Calculated properties

TaMnIrAl [F-43m] | r2SCAN meta-GGA | lowest optical phonon frequency at Γ (imaginary shown as negative): 174.2 cm^-1
BeCdHg2Te4 [I-4] | TPSSh | ΔH_mix relative to BeCd3Te4 (I-42m) and BeHg3Te4 (I-42m): 1.032 meV atom⁻¹
Sb2CrO2Te3 [No. 139], on the lattice of Sb2CrO2Se3 | SevenNet-0 (machine-learned potential) | lowest optical phonon frequency at Γ (imaginary shown as negative): 32.06 cm^-1
CsRbAsBr5 [No. 44] | r2SCAN meta-GGA | mean high-frequency relative permittivity: 3.218 | isotropically averaged refractive index n(λ → ∞): 1.794